First-principles data

compound	case	method	remark	result
uncoated rutile-phase SnO₂(110)	ordered monolayer of the carboxylic acid C12H22O2 (R-COOH → RCOO* + H*, R = undec-10-enyl, H* on a surface anion), 4.66 molecules per square nanometre, with 2 in the computational cell	rev-vdW-DF2	this kind of calculation missed its lab check; sensitive to the slab's thickness; such tilts were far too large; not every molecule is bonded to the surface; protons moved, so the layer isn't quite the equation's product	avg. tail tilt vs. surface normal 37.5 degrees
a-In–Ga–Zn–O with cation ratio In:Ga:Zn = 1:3:6	O atom (bonded to 1 In, 1 Ga and 2 Zn; 2.76 Å from the defect) at an O vacancy holding two H (charge +2; as one H on metal and a hydroxyl; the missing O was bonded to 1 Ga and 3 Zn; nearest metals Ga at 1.6 Å, Zn at 2.1 Å, Zn at 2.1 Å, Zn at 2.6 Å and In at 3.4 Å)	LAK on r2SCAN geometries	such values missed their lab check; a learned potential made the glass	electric quadrupole coupling constant C_Q of the O-17 nucleus -3.12 MHz